Calculated properties

r²SCAN predicts that In₃Se₂S₂ [Imma, no. 74] (remark: doubtful: the cell and its end members may not have kept one structure) has a formation energy referenced to the Fd-3m phases of In₃S₄ and In₃Se₄ of 5.418 meV atom⁻¹.